DFT results

DD-PBE0 on HSE06 geometries predicts that substitutional Sn next to a Cr interstitial (Sn_Si–Cr_i) in c-silicon (+1 charge state, S = 5/2, near-C2v symmetry) has a net spin on all the Cr atoms of 3.72 electrons, a net spin on all the Si atoms of 1.23 electrons and a net spin on all the Sn atoms of 0.06 electrons.